{"formula": "the first transition state in the aqueous cleavage of the Ge-Si bond of GeH(OH)2-SiH3 (a cluster model of SiGe) by HF2⁻", "case": "3 further explicit waters, etchant at 1 mol/L, direct path with no adduct; at this point: Ge-F forms, Ge-Si breaks and 2 H transfers", "xc": "ωB97M-V/SMD//B3LYP-D4", "Ge-Si Wiberg bond order (bond to the leaving group)": 0.12, "intrinsic atomic orbital charge on the central Ge [e]": 1.49, "intrinsic atomic orbital charge on the leaving Si [e]": -0.28, "Ge-F Wiberg bond order (forming bond)": 0.56}
{"formula": "CHD* on W(110)", "case": "chd: 1,3-cyclohexadiene", "xc": "optB88-vdW//rev-vdW-DF2", "remark": "the same calculation in rev-vdW-DF2 missed its lab check", "adsorption energy (negative if bound) [eV]": -2.49, "formation energy (against CH4(g) and H2(g)) [eV]": 4.02}
{"formula": "C migration at Ru(10-10) (toward the bulk)", "case": "1.4 C atoms/nm², from the lowest-energy site within 2.15 Å below the surface to the lowest-energy site at a depth of 2.15–4.3 Å", "xc": "r²SCAN+rVV10 on rescaled rev-vdW-DF2 geometries", "overall barrier (without zero-point energy) [eV]": 2.21}
{"formula": "clean (10-10) facet of wurtzite-structure ZnO", "case": "etch step *OH + *OH → *O + H2O(g) (H2O forming from OH and a neighbouring OH; once the site has reacted with 2 HCl), periodic surface cell, 1.34 nm² in area", "xc": "transition-state theory on RPBE//r²SCAN+rVV10", "remark": "not checked against measurements; the initial surface may have a lower form; the products lie above the transition state", "log10 of the rate constant of crossing the barrier in s⁻¹ (25 °C)": -13.8, "log10 of the rate constant of crossing the barrier in s⁻¹ (250 °C)": -2.1, "log10 of the rate constant of crossing the barrier in s⁻¹ (600 °C)": 4.1}
{"formula": "bare NiSi(010) surface, indexed in Pnma with b as the shortest axis", "case": "etch step CHF3(g) → CHF2 (on 1 Si) + F (on 1 Si) (CHF3 breaking its C-F bond), periodic surface cell, 1.13 nm² in area", "xc": "r²SCAN+rVV10", "remark": "a structure isn't fully relaxed; the surface is metastable, as it has a lower form", "zero-point correction to the activation barrier (from the adsorbed state) [eV]": -0.07, "zero-point correction to the transition-state energy (relative to the separated reactants) [eV]": -0.06}
{"formula": "H/Si(110) (1 H on each first-layer Si)", "case": "reaction Si-H* + PH2(tBu) → Si-PH(tBu)* + H2 (PH2(tBu) = (tert-butyl)phosphine), 1.25 nm² of surface per supercell", "xc": "ωB97M-V//r²SCAN+rVV10", "remark": "r2SCAN+rVV10 missed its lab check on barriers", "activation barrier (from the adsorbed state) [eV]": 2.36, "transition-state energy (relative to the separated reactants) [eV]": 1.99}
{"formula": "splitting of chemisorbed HCl into chlorine and hydrogen adatoms on Mo(110) pre-covered by chlorine at 5.3 atoms/nm²", "case": "slab area 1.12 × 10⁻¹⁴ cm² per cell", "xc": "harmonic transition-state theory on rev-vdW-DF2", "remark": "this method missed its lab check on clean surfaces' barriers; an adsorbed state may be short-lived; the saddle is mainly another motion than the bond's breaking", "log10 of the forward rate constant in s⁻¹ (200 °C)": 11.6, "log10 of the forward rate constant in s⁻¹ (300 °C)": 12.0, "log10 of the forward rate constant in s⁻¹ (400 °C)": 12.3}
{"formula": "tetragonal (P42/nmc) Hf0.5Zr0.5O2 with Mg on 9.38% of the cation sites and compensating vacancies on 4.69% of the O sites", "case": "stress-free, one quasi-random Zr15Hf14Mg3O61 cell", "xc": "PBEsol", "remark": "not checked against measurements", "calculated band gap (counting any defect levels) [eV]": 3.82}
{"formula": "N on O's site in amorphous In-Ga-Zn oxide (In:Ga:Zn = 2:1:1)", "case": "at an O site originally bonded to Ga at 1.84 Å, Zn at 1.86 Å, In at 2.14 Å, Fermi level at the conduction band minimum, against ½N2 and ½O2", "xc": "HISS", "remark": "a learned potential made the glass; not checked against measurements, and a related check on crystals missed; one site in one model; includes a lasting rearrangement of the glass", "formation energy (charge +1) [eV]": 5.07}
{"formula": "GaN (gallium mononitride)", "case": "substitutional Cd on the Ga site adjacent to substitutional Si on the Ga site (Cd_Ga–Si_Ga), total spin moment of 1 μB in the +1 charge state and 0 μB in the 0 charge state", "xc": "DD-r²SCAN", "remark": "such values missed their lab check", "vertical emission energy if radiative (electron capture at charge +1) [eV]": 2.80, "vertical photoionization energy (hole release from charge +1) [eV]": 0.89}
{"formula": "a single C adatom on bare MgO(100)", "xc": "r²SCAN+rVV10", "remark": "this method missed its lab check on barriers; assumes that the spin changes freely along the path", "hopping diffusion barrier in the easiest direction [eV]": 1.514}
{"formula": "the aqueous cleavage of the Si-N bond of Si(NH2)3-NHSiF3 (a cluster model of silicon nitride) by HF2⁻", "case": "3 further explicit waters, etchant at 1 mol/L, associative path", "xc": "PBE0-D3(BJ)/SMD//B3LYP-D4", "remark": "this method missed its lab check", "Gibbs energy of the reactant complex relative to the separated reactants (25 °C) [kJ/mol]": 17.7, "Gibbs energy of the first transition state relative to the separated reactants (Si-F forms, 25 °C) [kJ/mol]": 47.1, "Gibbs energy of the first intermediate relative to the separated reactants (adduct, 25 °C) [kJ/mol]": -26.7, "Gibbs energy of the second transition state relative to the separated reactants (2 H transfers, 25 °C) [kJ/mol]": 37.9, "Gibbs energy of the second intermediate relative to the separated reactants (adduct, 25 °C) [kJ/mol]": 42.8, "Gibbs energy of the product complex relative to the separated reactants (25 °C) [kJ/mol]": -4.2}
{"formula": "wurtzite AlN", "sg": "P63mc", "case": "Se on N's site", "xc": "r2SCAN", "remark": "may be far off, from a poor partition", "Bader charge of the Se atom (defect charge +1) [e]": -1.68}
{"formula": "the gas-phase ion-pair formation e⁻ + MoCp(OH)2 → Mo(OH)2⁺ + Cp⁻ + e⁻", "xc": "ωB97M-V//ωB97X-D3(BJ)", "remark": "not checked against measurements; a ground state's spin is unsure", "thermochemical threshold energy at 0 K [eV]": 8.88}
{"formula": "amorphous InGaZnO4 quenched at 270 K/ps", "case": "O atom (bonded to 2 In and 1 Ga; 3.47 Å from the defect) at an O vacancy holding one H (charge -1; as H on metal; the missing O was bonded to 2 In and 2 Zn; nearest metals Zn at 1.9 Å, In at 2.0 Å, In at 2.5 Å, Zn at 2.8 Å and In at 3.5 Å)", "xc": "HSE06 on r²SCAN geometries", "remark": "such values missed their lab check; a learned potential made the glass; metals trap two of the electrons, and in HSE06 such forms are almost never as stable as charge +1; includes a lasting rearrangement of the glass", "quadrupole coupling C_Q of ¹⁷O [MHz]": 5.92}
{"formula": "TaC (tantalum(IV) carbide)", "sg": "Fm-3m", "case": "neutral Ta vacancy (V_Ta), Ta chemical potential set to that of the pure element", "xc": "PBEsol on rescaled r²SCAN geometries", "remark": "not checked against measurements", "formation energy [eV]": 4.13}
{"formula": "zinc-blende Si0.5Ge0.5", "case": "substitutional Sb on the Si site adjacent to a H interstitial (Sb_Si–H_i), ordered-alloy cell, spin magnetization 0 μB with defect charge +2 and 1 μB with defect charge +1, defect charge +1 taken in a metastable atomic arrangement", "xc": "HSE06", "remark": "one charge is never the lowest (negative U); the pair isn't bound at some charges", "transition level above valence band (+2/+1) [eV]": 0.56, "transition level below conduction band (+2/+1) [eV]": 0.53}
{"formula": "H2 on the (111) surface of rhodium precovered with 11.9 oxygen atoms per nm²", "case": "slab area 1.01 × 10⁻¹⁴ cm² per cell", "xc": "rev-vdW-DF2", "net Bader charge on the adsorbate [e]": 0.09, "work function change on adsorption [eV]": -0.31, "highest harmonic wavenumber of the adsorbate [cm-1]": 3019}
{"formula": "ordered Hf0.5Zr0.5O2", "sg": "Pc", "case": "H interstitial adjacent to an O interstitial (H_i–O_i), polar orthorhombic phase, Hf and Zr in alternate (001) planes, charge -1, at a 3-fold site of O, C1 symmetry, atom: the defect's O, with 1 H, 1 Hf, 2 Zr and 4 O as neighbours", "xc": "r2SCAN", "remark": "further local modes may be missing", "single-atom (Einstein) wavenumber (stiffest axis, with all other atoms held) [cm-1]": 905, "single-atom (Einstein) wavenumber (middle axis, with all other atoms held) [cm-1]": 560, "single-atom (Einstein) wavenumber (softest axis, with all other atoms held) [cm-1]": 439}
{"formula": "NH2/NH-terminated β-Si3N4(0001) (6.0 and 6.0 nm⁻², respectively)", "case": "etch step (*N)2SiF2 + CH2F2(g) → (*N)SiF3 + *N(CH2F) (CH2F2 breaking the Si-N back bond; once the site has reacted with 1 HF; the site also has a dative bond to *NH2), periodic surface cell, 1.50 nm² in area", "xc": "transition-state theory on r²SCAN+rVV10", "remark": "this method missed its lab check on barriers", "log10 of the rate of crossing the barrier in s⁻¹ (from the gas at 1 Torr, per free site, 25 °C)": -39.1, "log10 of the rate of crossing the barrier in s⁻¹ (from the gas at 1 Torr, per free site, 250 °C)": -22.0, "log10 of the rate of crossing the barrier in s⁻¹ (from the gas at 1 Torr, per free site, 600 °C)": -12.6, "log10 of the rate constant of crossing the barrier in s⁻¹ (from the adsorbed state, 25 °C)": -34.7, "log10 of the rate constant of crossing the barrier in s⁻¹ (from the adsorbed state, 250 °C)": -15.1, "log10 of the rate constant of crossing the barrier in s⁻¹ (from the adsorbed state, 600 °C)": -4.7}
{"formula": "gaseous CFI", "case": "name: fluoroiodomethylene", "xc": "ωB97M-V without VV10//ωB97X-D3(BJ)", "remark": "not checked against measurements", "mean static electronic polarizability [Å³]": 7.72}
{"formula": "gas-phase dissociation GaCl3(NMe3) → GaCl2(NMe3) + Cl", "xc": "r²SCAN-D4//ωB97X-D3(BJ)", "remark": "not checked against measurements", "bond dissociation energy at 0 K [eV]": 4.47}
{"formula": "gaseous HfO", "case": "name: hafnium monoxide", "xc": "ωB97M-V//ωB97X-D3(BJ)", "adiabatic ionization energy [eV]": 7.98}
{"formula": "gaseous Rh(CO)2", "case": "name: dicarbonylrhodium", "xc": "ωB97M-V//ωB97X-D3(BJ)", "change in the anion's energy on relaxing from the neutral's geometry [eV]": -0.53}
{"formula": "gaseous Si(nBu)Cl3⁻", "case": "doublet, anion of: butyltrichlorosilane", "xc": "ωB97X-D3(BJ)", "Hirshfeld charge on the Si atom [e]": 0.17, "Hirshfeld charge on the butyl ligand [e]": -0.23, "least positive Hirshfeld charge on one Cl atom [e]": -0.35, "most positive Hirshfeld charge on one Cl atom [e]": -0.24, "Hirshfeld spin population on the Si atom": 0.55, "Hirshfeld spin population on the butyl ligand": 0.05}
{"formula": "amorphous oxide of In and Ga in the atomic ratio 3:1", "case": "O atom (bonded to 3 In and 1 Ga; 3.57 Å from the defect) at an O vacancy (charge +2; the missing O was bonded to 3 In and 1 Ga; nearest metals Ga at 1.9 Å, In at 2.3 Å, In at 2.5 Å, In at 2.5 Å and In at 3.4 Å)", "xc": "LAK on r²SCAN geometries", "remark": "such values missed their lab check; a learned potential made the glass; includes a lasting rearrangement of the glass", "quadrupole coupling C_Q of ¹⁷O [MHz]": -1.81}
{"formula": "F–Tl pair (neutral atoms, isolated)", "case": "lowest-energy electronic solution found, vs. two non-interacting atoms", "xc": "scalar-relativistic ωB97M-V", "remark": "not checked against measurements; lacks spin-orbit coupling, which matters here", "interaction energy (0.9 Å apart) [eV]": 137.2, "interaction energy (1 Å apart) [eV]": 86.33, "interaction energy (1.1 Å apart) [eV]": 53.61, "interaction energy (1.2 Å apart) [eV]": 31.71, "interaction energy (1.3 Å apart) [eV]": 17.47, "interaction energy (1.4 Å apart) [eV]": 8.419}
{"formula": "organosilicate glass (SiCOH) with CH3/Si = 1/3 (Si30C10O55H30 model)", "case": "reaction Si-O + H2O → Si-OH + H-O of one molecule with one Si-O bond, after reaction at a typical 1.6 Å bond between the Si under attack (4 O neighbors) and the leaving O (2 Si neighbors, bond angle 145°)", "xc": "r²SCAN+rVV10", "remark": "the glass is a bond-switching model", "Bader charge of the attacked Si [e]": 3.26, "Bader charge of the leaving O [e]": -1.48, "Bader charge of the molecule's O [e]": -1.46, "Bader charge of the transferred H [e]": 0.66}
{"formula": "gaseous Si(iBu)F3", "case": "name: trifluoro(isobutyl)silane", "xc": "PBE0-D3(BJ)//ωB97X-D3(BJ)", "remark": "not checked against measurements", "vertical ionization energy [eV]": 11.20, "adiabatic ionization energy [eV]": 10.15}
{"formula": "Mo3BaSe3", "sg": "P6_3/m", "case": "r2SCAN-relaxed structure", "xc": "HSE06 + Boltzmann transport with a constant mean free path", "remark": "the same calculation in r2SCAN missed its lab check; the mean Hall coefficient's sign depends on the scattering that is assumed; may not be converged; so anisotropic that a polycrystal's value can lie far from the mean; numerically unsure, as it hardly conducts in one direction", "ordinary weak-field Hall coefficient at 295 K (negative if electron-like) (field along a) [×10⁻¹⁰ m³/C]": -12.1, "ordinary weak-field Hall coefficient at 295 K (negative if electron-like) (field along c) [×10⁻¹⁰ m³/C]": -182, "ordinary weak-field Hall coefficient at 295 K (negative if electron-like) (averaged over directions) [×10⁻¹⁰ m³/C]": -68.8}
{"formula": "a-InGaZnO (In:Ga:Zn = 4:2:3) with one O atom replaced by F", "case": "O position with first-shell Ga at 1.89, 1.92 Å and In at 2.29, 2.30 Å in the undefected host, E_F at the CB minimum, (1/2)F2 and (1/2)O2 as energy references", "xc": "HSE06 (relaxed in HSE06)", "remark": "a learned potential made the glass; not checked against measurements; one site in one model", "formation energy (charge +1) [eV]": -0.81, "formation energy (charge -1) [eV]": 1.25}
{"formula": "1,2,4-triazole adsorbed on bare θ-TaN(0001), ending in Ta", "case": "coverage 1.12 per nm², intact", "xc": "vdW-DF2", "remark": "the same calculation in r2SCAN+rVV10 missed its lab check; the surface is metastable, as it has a lower form", "adsorption energy (negative if bound) [eV]": -1.78}